Calculations on Zr segregant at the coincidence interface between Rh(111) and β-Si₃N₄(0001) (most favorable segregation site, 1 solute per 1.56 nm², supercell with 25:3 surface cells, rotation angle 30°, in-plane strains in Si₃N₄ of 2% and 2%) with r2SCAN (remark: an idealized interface, with no sites tried inside the Si3N4) yield a shortest Zr-N distance from the solute of 2.32 Å, a shortest Zr-Rh distance from the solute of 2.61 Å, a shortest Zr-Si distance from the solute of 2.85 Å, a Bader charge of the Zr solute of 1.94 e and a Voronoi volume of the Zr solute of 15.2 Å³.